Simulation summary

r2SCAN meta-GGA gives In$_{2}$OY$_{4}$ (I4/mmm) (remark: metallic, and in good metals electrons carry most of the heat) a ratio of bulk modulus to shear modulus of 1.61, a v$_{l}$ of 4.80 km/s, a S-wave velocity V$_{S}$ of 2.80 km/s, a mean sound velocity v$_{m}$ of 3.10 km/s, a Debye characteristic temperature of 315 K and a minimum lattice thermal conductivity of 0.67 W m⁻¹ K⁻¹.